Simulation summary

Tl2Ca3Cl8 (R-3m) by r2SCAN => formation energy per atom -2.3 eV per atom